Calculated properties

Ti₄TaMo₃Al₂ [P4mm]; HSE06; average DOS within approximately ±0.2 eV of the Fermi level: 0.566 states/eV per atom
CuAl₃ [Pm3̄m], in the TiAl₃ lattice; HSE06; average DOS within approximately ±0.2 eV of the Fermi level: 0.282 states/eV per atom; ⟨vF⟩: 14.48 10⁵ m/s
WIr3 [Pm-3m]; BLYP; average DOS within approximately ±0.2 eV of the Fermi level: 0.801 states/eV per atom; ⟨vF⟩: 4.196 10⁵ m/s
IrB [P4/nmm]; LDA; average DOS within approximately ±0.2 eV of the Fermi level: 0.326 states/eV per atom; ⟨vF⟩: 5.289 10⁵ m/s
ZrPt₄Sn [F4̄3m], in the ZrNi₄Sn lattice; PBEsol; average DOS within approximately ±0.2 eV of the Fermi level: 0.294 states/eV per atom
WRu₄Al₃ [I4/mmm]; WC; average DOS within approximately ±0.2 eV of the Fermi level: 0.343 states/eV per atom
In₂GaTe₂Se [P3̄m1], under biaxial strain of +3% in the (112̄0) plane; PBEsol (remark: doubtful); average DOS within approximately ±0.2 eV of the Fermi level: 0.430 states/eV per atom
BaPdP [P6₃/mmc]; r²SCAN (remark: doubtful); average DOS within approximately ±0.2 eV of the Fermi level: 0.605 states/eV per atom
In₂Ga₂NAs₃ [R3m]; r²SCAN; average DOS within approximately ±0.2 eV of the Fermi level: 0.116 states/eV per atom
PdNb₂S₄Se₂ [C2/m], uniaxial strain ε = -0.5% along [010]; r2SCAN+D3(BJ); average DOS within approximately ±0.2 eV of the Fermi level: 0.159 states/eV per atom; strain energy per atom: 0.227 meV atom⁻¹; uniaxial stress (tension positive): -0.798 GPa
CaAg₅ [F4̄3m]; WC; average DOS within approximately ±0.2 eV of the Fermi level: 0.422 states/eV per atom
Sc₃ZnAl₂ [P4/mmm], (110) biaxial strain, ε∥ = +3%, ε⊥ = 0; SCAN+rVV10; average DOS within approximately ±0.2 eV of the Fermi level: 0.533 states/eV per atom; strain energy per atom: 16.50 meV atom⁻¹; half-trace of the in-plane stress tensor (compression negative): 5.275 GPa
Nb₅W [Cmmm]; HSE06; average DOS within approximately ±0.2 eV of the Fermi level: 0.938 states/eV per atom
SnPb₃CGe₃ [P3m1]; PBEsol; average DOS within approximately ±0.2 eV of the Fermi level: 0.300 states/eV per atom
Nb3Mo3N4 [P4mm]; PBEsol; average DOS within approximately ±0.2 eV of the Fermi level: 0.389 states/eV per atom
ordered Sn₀.₅Ge₀.₅ [R3̄m]; r²SCAN; average DOS within approximately ±0.2 eV of the Fermi level: 0.137 states/eV per atom